Computed values

formula	case	theory	remark	reactive adsorption energy from the gas (negative if exothermic) [eV]
CO2 adsorbed on α-cristobalite SiO2(101) with 2.4 OSiMe3 and 2.4 OH per nm²	coverage 0.61 per nm², reacted: C2H3O2 (with CH3 from the surface, on Si)	RPBE-D3//r2SCAN+rVV10	not checked against measurements; one of several forms of this termination; other products may be lower	-0.74
N2O adsorbed on silicon (100)-(2×1) terminated with one F per dimer atom	coverage 0.85 per nm², reacted: split into N2 (unbound) and O (on Si), 1 N-O bond opened	ωB97M-V//r2SCAN+rVV10	not checked against measurements; other products may be lower	-5.97